Calculated properties

## O adsorbed on clean GaAs(110), coverage 26.6 nm⁻², reaction O(g) → O(surface), 1.35 nm² surface cell
r2SCAN+rVV10 results
remark: this method missed its lab check on metals; a rebuilt layer, which a real surface needn't reach
average ΔE of reaction over the coverage range from zero to the present coverage: -5.29 eV

## bare buckled-dimer Ge(100), p(2×2) cell, following sulfur adsorption to 9.4 × 10¹⁴ cm⁻², reaction S(g) → S(surface), 1.28 nm² surface cell
RPBE//r2SCAN+rVV10 results
remark: r2SCAN+rVV10 missed its lab check on metals; a rebuilt layer, which a real surface needn't reach
average ΔE of reaction over the coverage range from zero to the present coverage: -3.53 eV

## GaN(10-10), with one F on each top Ga and one H on each top N, after adsorbing 6.1 HF per nm², reaction HF(g) → HF(surface, split or whole), 0.99 nm² cell
RPBE//r2SCAN+rVV10 results
remark: not checked against measurements; a rebuilt layer, which a real surface needn't reach
average ΔE of reaction over the coverage range from zero to the present coverage: -0.39 eV
avg. reaction energy, initial coverage 4.1 nm⁻², final coverage as stated: -0.61 eV

## initially bare Rh(100), after adsorbing 20.9 Cl per nm², reaction 1/2 Cl2(g) → Cl(surface), 1.15 nm² cell
rev-vdW-DF2//r2SCAN+rVV10 results
remark: r2SCAN+rVV10 missed its lab check; a rebuilt layer, which a real surface needn't reach; r2SCAN+rVV10's magnetism here may be an artefact
average ΔE of reaction over the coverage range from zero to the present coverage: -1.18 eV
avg. reaction energy, initial coverage 13.9 nm⁻², final coverage as stated: -0.65 eV

## aminated (001) face of monoclinic-phase HfO₂ carrying 3.8 bridge-bonded NH₂ and 3.8 bridge-bonded OH per square nanometer, after adsorbing 3.8 molecules of HF per square nanometer, reaction HF(g) → HF(surface, split or whole), 1.05 nm² surface cell
r2SCAN+rVV10 results
remark: not checked against measurements; a rebuilt layer, which a real surface needn't reach; the starting surface has a lower form
average ΔE of reaction over the coverage range from zero to the present coverage: -2.33 eV
avg. reaction energy, initial coverage 1.9 nm⁻², final coverage as stated: -2.31 eV

## hydroxylated bixbyite Y₂O₃ (111) slab, 3.1 bridging OH per nm², 0.5 OH per nm² replaced by Br, reaction OH(surface) + HBr(g) → Br(surface) + H2O(g), 1.94 nm² surface cell
r2SCAN+rVV10 results
remark: not checked against measurements
average ΔE of reaction over the coverage range from zero to the present coverage: -1.25 eV

## S-covered Al(100) at a coverage of 12.6 S atoms/nm², starting from the clean surface, reaction S(g) → S(surface), 1.27 nm² surface cell
rev-vdW-DF2//r2SCAN+rVV10 results
remark: r2SCAN+rVV10 missed its lab check; a rebuilt layer, which a real surface needn't reach
average ΔE of reaction over the coverage range from zero to the present coverage: -5.04 eV

## Br adsorbed on clean ZrN(100), coverage 1.2 nm⁻², reaction HBr(g) → Br(surface) + 1/2 H2(g), 0.84 nm² surface cell
r2SCAN+rVV10 results
remark: not checked against measurements
average ΔE of reaction over the coverage range from zero to the present coverage: -2.71 eV

## Br-covered Pd(111) at a coverage of 11.4 Br atoms/nm², starting from the clean surface, reaction Br(g) → Br(surface), 0.79 nm² surface cell
RPBE//r2SCAN+rVV10 results
remark: r2SCAN+rVV10 missed its lab check; a rebuilt layer, which a real surface needn't reach; its electronic state is in doubt; r2SCAN+rVV10's magnetism here may be an artefact
average ΔE of reaction over the coverage range from zero to the present coverage: -1.75 eV

## initially bare Co(0001), after adsorbing 4.8 H per nm², reaction 1/2 H2(g) → H(surface), 0.63 nm² cell
r2SCAN+rVV10 results
remark: this method missed its lab check
average ΔE of reaction over the coverage range from zero to the present coverage: -0.63 eV
avg. reaction energy, initial coverage 1.6 nm⁻², final coverage as stated: -0.62 eV

## F-covered Ag(111) at a coverage of 13.9 F atoms/nm², starting from the clean surface, reaction HF(g) → F(surface) + 1/2 H2(g), 0.86 nm² surface cell
rev-vdW-DF2//r2SCAN+rVV10 results
remark: r2SCAN+rVV10 missed its lab check; a rebuilt layer, which a real surface needn't reach
average ΔE of reaction over the coverage range from zero to the present coverage: 0.50 eV

## bare TiO₂-terminated tetragonal SrTiO₃(001) after adsorption of 0.8 HBr per nm², reaction HBr(g) → HBr(surface, split or whole), 1.21 nm² surface cell
HSE06//r2SCAN+rVV10 results
remark: not checked against measurements
average ΔE of reaction over the coverage range from zero to the present coverage: -1.78 eV

## clean (2×2) adatom-reconstructed Si(111) surface, with rest atoms, after uptake of 10.4 Br atoms/nm², reaction 1/2 Br2(g) → Br(surface), 1.53 nm² surface cell
r2SCAN+rVV10 results
remark: this method missed its lab check on metals; a rebuilt layer, which a real surface needn't reach
average ΔE of reaction over the coverage range from zero to the present coverage: -2.05 eV
avg. reaction energy, initial coverage 7.8 nm⁻², final coverage as stated: -1.18 eV

## initially bare monoclinic WO3(001), after replacing 0.9 O per nm² by S, reaction O(surface) + 1/2 S2(g) → S(surface) + 1/2 O2(g), 1.08 nm² cell
RPBE//r2SCAN+rVV10 results
remark: not checked against measurements
average ΔE of reaction over the coverage range from zero to the present coverage: 1.80 eV

## N-covered W(110) at a coverage of 14.2 N atoms/nm², starting from the clean surface, reaction N(g) → N(surface), 0.85 nm² surface cell
RPBE//r2SCAN+rVV10 results
remark: r2SCAN+rVV10 missed its lab check; a rebuilt layer, which a real surface needn't reach
average ΔE of reaction over the coverage range from zero to the present coverage: -5.98 eV

## hydroxylated m-ZrO₂(001) (7.5 bridging OH nm⁻²) after exchange of 0.9 OH nm⁻² for Br, reaction OH(surface) + HBr(g) → Br(surface) + H2O(g), 1.07 nm² surface cell
rev-vdW-DF2//r2SCAN+rVV10 results
remark: not checked against measurements
average ΔE of reaction over the coverage range from zero to the present coverage: 0.05 eV